α-quartz silica, complex formed by Sn incorporated on the Si sublattice and N incorporated on the O sublattice, charge 0, spin 1/2, about C1 symmetry, nucleus: Si with 3 O at 1.60 to 1.62 Å and 1 N at 1.71 Å, 1.71 Å from the atom with the most spin by r2SCAN on HSE06 geometries (remark: the isotropic part lacks core polarization) -> isotropic ²⁹Si hyperfine coupling a 40.0 MHz, axial ²⁹Si hyperfine coupling b (A∥ = a + 2b) 0.58 MHz